{"formula": "I4/mmm Bi2O2Se(103) on P-3m1 CaMg2Sb2(0001)", "xc": "r2SCAN+rVV10", "work of separation [J/m²]": 0.922, "shortest distance across [Å]": 1.97, "interface dipole [eV]": 0.321}
{"formula": "Pnma Sb2Se3(100) on Cmce BaB2Se6(001)", "xc": "r2SCAN+rVV10", "work of separation [J/m²]": 0.212, "shortest distance across [Å]": 3.48, "interface dipole [eV]": -0.0167}
{"formula": "RbLaS2", "sg": "R-3m", "xc": "r²SCAN", "work of adhesion to Ag(001) by r2SCAN [J/m²]": 0.44, "energy of the interface with Ag(001) by r2SCAN [J/m²]": 0.93, "wetting ratio with Ag(001) by r2SCAN": 0.22}
{"formula": "InSe(0001) [P63/mmc] covered by YSF(0001) [P63/mmc]", "xc": "r2SCAN+rVV10", "work of separation [J/m²]": 0.347, "shortest distance across [Å]": 3.15, "interface dipole [eV]": 0.735}
{"formula": "Cu3VSe4(110) [P-43m] covered by SrCN2(01-12) [R-3m]", "xc": "r2SCAN+rVV10", "work of separation [J/m²]": 0.776, "shortest distance across [Å]": 1.94, "interface dipole [eV]": -1.13}
{"formula": "Ca2PI(0001) [R-3m] covered by AuSn(0001) [P63/mmc]", "xc": "r2SCAN+rVV10", "remark": "this method failed a lab check: work of separation", "work of separation [J/m²]": 0.741}
{"formula": "SnS(100) [Pnma] covered by Cu(111) [Fm-3m]", "xc": "r2SCAN+rVV10", "shortest distance across [Å]": 2.55, "interface dipole [eV]": 0.888}
{"formula": "AlP(110) [F-43m]/UN2(110) [Fm-3m] heterostructure", "xc": "r2SCAN+rVV10 with HSE06 band edges", "valence offset (film less substrate) [eV]": 0.766, "conduction offset (film less substrate) [eV]": 1.69}
{"formula": "BiCd on amorphous Al2O3", "xc": "r²SCAN", "remark": "a learned potential made the glass; this method failed a lab check: effective work function on HfO₂", "effective work function [eV]": 4.09}
{"formula": "Pna21 ZnSiN2(100) on Imma SiB3(110)", "xc": "r2SCAN+rVV10", "work of separation [J/m²]": 2.76, "shortest distance across [Å]": 1.50, "interface dipole [eV]": 0.140}
{"formula": "bilayer LaTe3", "xc": "r2SCAN+rVV10", "remark": "this method failed a lab check: work of separation", "work of separation [J/m²]": 0.349}
{"formula": "Mo(100) [Im-3m] covered by Sc3InN(100) [Pm-3m], coincidence cell 4", "xc": "r2SCAN+rVV10", "work of separation [J/m²]": 3.70, "shortest distance across [Å]": 2.24, "contact potential [eV]": -0.635}
{"formula": "TbVO4(110) [I41/amd] covered by SnTe(100) [Fm-3m]", "xc": "r2SCAN+rVV10", "work of separation [J/m²]": 0.422, "shortest distance across [Å]": 2.30, "interface dipole [eV]": -0.682}
{"formula": "MoS2(0001) [P63/mmc] covered by AlF3(0001) [R-3c]", "xc": "r2SCAN+rVV10", "work of separation [J/m²]": 0.176, "shortest distance across [Å]": 2.99, "interface dipole [eV]": -0.0412}
{"formula": "K0.5Ag0.5NbO3/AgTa0.5Nb0.5O3 on K0.5Ag0.5NbO3(001)", "xc": "a dielectric-dependent hybrid + spin-orbit coupling", "hole barrier from the first layer into the second [eV]": -0.313, "computed first layer's gap [eV]": 2.73, "computed second layer's gap [eV]": 2.72}
{"formula": "InS(101) [Pnnm] covered by PtCoO2(01-12) [R-3m]", "xc": "r2SCAN+rVV10", "remark": "this method failed a lab check: work of separation", "work of separation [J/m²]": 0.914}
{"formula": "La2GeI2(0001) [R-3m]/As2Te3(001) [C2/m] heterostructure", "xc": "r2SCAN+rVV10 with HSE06 band edges", "valence offset (film less substrate) [eV]": -0.251, "conduction offset (film less substrate) [eV]": -0.280}
{"formula": "Mn6GeSi", "sg": "P-6m2", "xc": "r²SCAN", "volume [Å³ per atom]": 13}
{"formula": "ZnSiN2(100) [Pna21] covered by YH2(111) [Fm-3m]", "xc": "r2SCAN+rVV10", "remark": "this method failed a lab check: work of separation", "work of separation [J/m²]": 1.90}
{"formula": "Mg2NF(101) [I41/amd]/LaOF(101) [P4/nmm] heterostructure, coincidence cell 4", "xc": "r2SCAN+rVV10 with HSE06 band edges", "valence offset (film less substrate) [eV]": 2.43, "conduction offset (film less substrate) [eV]": -0.295}
{"formula": "P63/mmc Hf(0001) on P4/nmm WO3(001)", "xc": "r2SCAN+rVV10 with HSE06 band edges", "remark": "this method failed a lab check: a barrier's change between two metals on one substrate", "electron barrier [eV]": -0.917, "hole barrier [eV]": 2.58}
{"formula": "YCuS2(100) [Pnma] covered by HoAs(100) [Fm-3m]", "xc": "r2SCAN+rVV10", "shortest distance across [Å]": 2.66, "interface dipole [eV]": -0.692}
{"formula": "Pm-3m HfIr3(111) on R-3 MgTiO3(01-12)", "xc": "r2SCAN+rVV10 with HSE06 band edges", "remark": "this method failed a lab check: a barrier's change between two metals on one substrate", "electron barrier [eV]": 1.68, "hole barrier [eV]": 3.59}
{"formula": "junction between SiGe (62.5% Ge) and SiSn (12.5% Sn), pseudomorphic on Si0.375Ge0.625(001)", "xc": "HSE06 + spin-orbit coupling", "electron barrier from the first layer into the second [eV]": -0.278, "hole barrier from the first layer into the second [eV]": 0.170, "computed first layer's gap [eV]": 0.938, "computed second layer's gap [eV]": 0.830}
{"formula": "Cr on Si(110)", "xc": "r²SCAN", "interface energy [J/m²]": 1.26}
{"formula": "CaMg2N2(0001) [P-3m1]/CuBSe2(110) [I-42d] heterostructure, coincidence cell 2", "xc": "r2SCAN+rVV10 with HSE06 band edges", "valence offset (film less substrate) [eV]": 0.752, "conduction offset (film less substrate) [eV]": 1.71}
{"formula": "Fm-3m TiN(100) on P63/mmc BaAgP(10-10)", "xc": "r2SCAN+rVV10 with HSE06 band edges", "remark": "this method failed a lab check: a barrier's change between two metals on one substrate", "electron barrier [eV]": 0.279, "hole barrier [eV]": 0.456}
{"formula": "Ge1 V1", "sg": "P213", "xc": "r²SCAN", "net magnetic moment [μB per atom]": 0.0}
{"formula": "junction between AlGaSb (37.5% Al) and InAsSb (6.25% Sb), pseudomorphic on In0.3125Ga0.6875Sb(001)", "xc": "HSE06 + spin-orbit coupling", "remark": "a layer has next to no gap", "electron barrier from the first layer into the second [eV]": -1.08, "hole barrier from the first layer into the second [eV]": 0.290, "computed first layer's gap [eV]": 0.806, "computed second layer's gap [eV]": 0.0169}
{"formula": "CaO2(001) [I4/mmm] covered by GdNbO4(010) [C2/c], coincidence cell 2", "xc": "r2SCAN+rVV10", "work of separation [J/m²]": 0.699, "shortest distance across [Å]": 2.33, "interface dipole [eV]": 0.00956}
{"formula": "BiTaO4(010) [Pnna]/HfS3(001) [P21/m] heterostructure", "xc": "r2SCAN+rVV10 with HSE06 band edges", "valence offset (film less substrate) [eV]": 0.715, "conduction offset (film less substrate) [eV]": 2.99}
{"formula": "Bi4 O11 Ta2", "sg": "P-1", "xc": "r²SCAN", "smallest cell that fits 4H-SiC(0001) within 2% [Å²]": 205, "strain at the best simple match to 4H-SiC(0001) [%]": 19.7}